Formula; Space group; Functional; Absorption cross section per particle volume (C_abs/V) for a small sphere immersed in water, 400 to 700 nm [μm²/μm³]; Absorption cross section per particle volume (C_abs/V) for a small sphere immersed in water, 700 to 1350 nm [μm²/μm³]
MgTi4GaC2; #187; r2SCAN; 15; 6.7
TiIrPtZn; I-4m2; r2SCAN; 9.4; 3.9
T2-phase Ta5GeB2; -; r2SCAN; 13; 4.4
MgAg6Au5; #12; r2SCAN; 39; 1.1
HfNiCu; #65; r2SCAN; 9.4; 6.3
Ti6Pd7Al16; #225; r2SCAN; 14; 4.4
LiLa2Pt4Ge3; #115; r2SCAN; 19; 8.1
Y4AlSe2; #63; r2SCAN+rVV10; 23; 8.4